Calculated properties

## monoclinic Co$_3$Se$_4$
rSCAN results
mean density of states in a window of roughly ±0.2 eV centred on E$_F$: 0.460 states/eV per atom
spin polarization P close to the Fermi level: -3.02 %
largest on-site spin moment: 1.156 Bohr magnetons

## Si$_2$CSn [I$\bar{4}$2d, tetragonal]
r2SCAN+D3(BJ) results
elastic stiffness coefficient c$_{44}$: 104.0 GPa
maximum phonon frequency at Γ (simulation cell): 676.5 cm^-1
Voigt-Reuss-Hill Poisson ratio ν$_{VRH}$: 0.224
polycrystalline longitudinal elastic wave velocity v$_l$: 6.981 km s⁻¹
v$_t$ (polycrystal): 4.165 km s⁻¹
Debye temperature (elastic): 536.3 K

## Y$_6$O$_8$Cl [P1, triclinic], far pair
CHGNet 0.3.0+D3(BJ) (machine-learned potential) results
defect pairing energy (negative when pairing is favourable): 1.871 eV

## NiSb2 [Pnnm], (010) surface, 15.9 Å film
GGA-PBE results
surface energy: 0.75 J/m^2

## AlScO$_3$ [R32, rhombohedral], In$_{\mathrm{Sc}}$, 1 in 8
SevenNet-l3i5 (machine-learned potential) results
energy of substitution: 4.98 eV

## (010)-oriented Hg$_4$S$_2$SeTe surface [Cm, monoclinic], 10.8 Å film
GGA-PBEsol results
ionization potential (IP): 5.25 eV

## Ga$_2$In$_3$PAs$_4$ [Imm2, orthorhombic]
GGA-PBE results
cell volume per atom: 26.6 Å³ per atom

## GeSb [Fm-3m], (001) surface, 8.6 Å film
GGA-PBE results
theoretical energy band gap: 0.00 eV

## GaLiSeS [Cm, monoclinic]
GGA-PBE results
heat of formation: -0.86 eV atom⁻¹

## Ag2O [Cmme], Pb substituting for Ag (site 1 of 2), under +1.6% of biaxial strain in the (110) plane, 1 in 16
LDA results
remark: doubtful: it includes the strain energy of another functional's geometry
energy of substitution: -0.47 eV

## Sc$_2$YN$_3$ [C2/m, monoclinic], C$_{\mathrm{N}}$ (site 2 of 2), 1 in 15
GGA-PBEsol results
lattice parameter along the a axis: 5.679 Å
lattice parameter b: 9.794 Å
c-axis lattice parameter: 3.258 Å
⟨d$_{NN}$⟩ (dopant site, 6-fold coordination): 2.334 Å
change in cell volume per atom: 0.720 %

## CdI2-type PtSe$_2$, freestanding sheet, 3 layers
GGA-PBE results
vacuum work function: 4.65 eV

## SnZrHf$_2$Se$_8$ [P1, triclinic]
LAK results
remark: doubtful: it includes the strain energy of another functional's geometry
enthalpy of mixing ΔH$_{mix}$ from the Pc end members HfZrSe$_4$ and HfSnSe$_4$: 2.840 meV per atom

## hexagonal Laves phase Al$_2$Zr
r²SCAN results
mean density of states in a window of roughly ±0.4 eV centred on E$_F$: 0.343 states/eV per atom

## NiPtFe [Imm2, orthorhombic]
EAM (force field) results
lowest q = 0 optical phonon frequency ν$_{opt}$ (minus sign if imaginary): 109.9 cm^-1

## ZrSi2-type HfSi$_2$
PET-MAD-S 1.6 (machine-learned potential) results
heat of formation: -0.56 eV atom⁻¹

## (11$\bar{2}$0)-oriented Pb$_3$S$_2$Se surface [P$\bar{3}$m1, trigonal], 8.4 Å film
HSE06 results
ionization potential (IP): 5.00 eV

## CoFe [Amm2], (010) surface, 6.0 Å film
GGA-PBE results
vacuum work function: 4.82 eV

## WMoS4 [C2/m], sheet, 2 layers
PBE+D3(BJ) results
ionization potential (IP): 5.37 eV

## ordered Cd$_{0.8}$Hg$_{0.2}$S [Cm, monoclinic], N$_{\mathrm{S}}$ (site 3 of 5), 1 in 15
LDA results
remark: doubtful: it includes the strain energy of another functional's geometry
energy of substitution: 3.27 eV

## 1T-TiSe$_2$, Bi$_{\mathrm{Ti}}$, 1 in 9
r2SCAN+rVV10 results
mean density of states in a window of roughly ±0.4 eV centred on E$_F$: 0.244 states/eV per atom

## (010)-oriented MnP-type PdGe surface [Pnma, orthorhombic], 7.1 Å film
PET-OMAD-S (machine-learned potential) results
surface energy: 1.28 J/m^2

## SiO$_2$ [C2, monoclinic], As$_{\mathrm{O}}$ (site 5 of 5), 1 in 24
WC results
net spin magnetic moment per cell: 1 Bohr magnetons
largest on-site spin moment: 0.750 Bohr magnetons

## Rh, thin (111)-oriented layer, about 11 Å thick, with Au for the outermost Rh
WC results
vacuum work function: 5.26 eV

## (110)-oriented ordered Ge$_{0.5}$Si$_{0.5}$O$_2$ surface [C222$_1$, orthorhombic], 10.0 Å film
GGA-PBEsol results
electron affinity χ: 4.32 eV

## AlIn$_2$AsSb$_2$ [Cm, monoclinic], Hg$_{\mathrm{Al}}$, 1 in 5
LDA results
lattice parameter along the a axis: 7.596 Å
lattice parameter b: 13.16 Å
c-axis lattice parameter: 4.372 Å
⟨d$_{NN}$⟩ (dopant site, 4-fold coordination): 2.694 Å
change in cell volume per atom: 0.869 %

## Nb$_2$VTaO$_{10}$ [Cm, monoclinic]
GGA-PBEsol results
cell volume per atom: 13.2 Å³ per atom

## GaAl$_3$Te$_2$Se$_2$ [C2, monoclinic]
r²SCAN results
mean density of states in a window of roughly ±0.4 eV centred on E$_F$: 0.089 states/eV per atom

## zinc-blende GaSb [F-43m]
GGA-PBE results
remark: doubtful: the k-mesh, or the interpolation on it, may be too coarse
polycrystalline longitudinal elastic wave velocity v$_l$: 3.683 km s⁻¹
v$_t$ (polycrystal): 1.960 km s⁻¹
Debye temperature (elastic): 208.8 K
experiment: longitudinal speed of sound = 4.3 km/s, transverse speed of sound = 2.52 km/s, Debye temperature = 266 K (referred to 0 K)

## TaMoSSe3 [P3m1], Br substituting for S, 1 in 4
GGA-PBE results
mean density of states in a window of roughly ±0.4 eV centred on E$_F$: 0.486 states/eV per atom

## Mg2GeSe4 [C2]
GLLB-SC results
theoretical energy band gap: 2.83 eV
experiment: Mg2GeSe4 (orthorhombic, Pnma): band gap = 2.02 eV (single crystal)

## (0001)-oriented hcp Hf surface, 22.7 Å film
GGA-PBE results
average nearest-neighbor distance ⟨d$_{NN}$⟩: 3.063 Å
distance between the top and bottom atomic planes of the slab: 20.01 Å
minimum atomic pair distance r$_{min}$: 2.999 Å